crystal & functional & remark & result \\
\hline
monolayer MoSSe (S side down) on Al(111) & r2SCAN+rVV10 & - & unrelaxed work of separation W$_{sep}$ 0.480 J m-2; vertical distance between the monolayer and the surface 2.969 Å; WF of the contact 4.167 eV; ΔE$_{vac}$ on adding the sheet -0.164 eV \\
tin(100)/rock salt-structured lithium chloride (110) & r2SCAN+rVV10 & this method failed a lab check: a work of adhesion's change between two substrates & ideal work of separation (W$_{sep}$) 0.31 J m-2; W$_{ad}$ (capped at 2γ_metal) 0.31 J m-2; contact angle (CA) 118 deg \\
cadmium sulfide (0001)–titanium aluminide interface & r2SCAN & - & interfacial energy -0.42 J m-2 \\
orthorhombic Pd$_{3}$B(001)/cubic zinc telluride (110) interface & r2SCAN+rVV10 with HSE06 band edges & this method failed a lab check: a barrier's change between two metals on one substrate & Schottky barrier Φ$_{n}$ 1.22 eV; Schottky barrier Φ$_{p}$ 0.81 eV \\
a-Y$_{0.9}$Hf$_{0.1}$O$_{1.55}$ gate dielectric on indium arsenide & r2SCAN with hybrid band edges & a learned potential made the glass; this method failed its lab check & electron tunneling barrier 3.227 eV; hole tunneling barrier 2.283 eV \\
hexagonal niobium disilicide (0001)/hexagonal SrCuAs(0001) interface & r2SCAN+rVV10 with HSE06 band edges & this method failed a lab check: a barrier's change between two metals on one substrate & Schottky barrier Φ$_{n}$ 0.79 eV; Schottky barrier Φ$_{p}$ -0.26 eV \\
Ta$_{3}$Pt gate electrode on a-Al$_{2}$O$_{3}$ & r2SCAN & a learned potential made the glass & vacuum work function of the separated metal slab 4.107 eV; unrelaxed work of separation 2.876 J m-2 \\
orthorhombic platinum silicide (101)/orthorhombic tin monosulfide (100) interface & r2SCAN+rVV10 with HSE06 band edges & this method failed a lab check: a barrier's change between two metals on one substrate & Schottky barrier Φ$_{n}$ 0.71 eV; Schottky barrier Φ$_{p}$ 0.52 eV \\